HSE06-D3(BJ)//r2SCAN+rVV10 run on methylated amorphous SiO2 (a model of SiOCH), with 2.8 Si-CH3 and 1.4 OH per nm², reaction OH* + Hthd → thd* + H2O (Hthd = 2,2,6,6-tetramethyl-3,5-heptanedione (enol)), 1.45 nm² cell (remark: not checked against measurements; one patch of a glass that a learned potential made; the slab may have a lower form) finished: reaction energy between isolated reactants and isolated products = -0.20 eV